| crystal | symmetry | case | functional | remark | result |
|---|---|---|---|---|---|
| FePtNi2 | Pm | - | r2SCAN | - | mean nearest-neighbour (NN) distance of platinum for a coordination number of 12 2.588 Å |
| (001)-oriented AuSb surface | Pnma | 11.2 Å thick | HSE06 | - | electronic density of states near the Fermi level (within about 0.4 eV) 0.389 states/eV per atom |
| (010)-oriented Rb2PdPtO4 surface | Amm2 | 12.1 Å thick | PBEsol | - | surface energy γ 0.18 J/m^2 |
| RaSnF6 | R-3 | - | PBEsol | without LO-TO splitting | top zone-centre optical mode 553 cm-1 |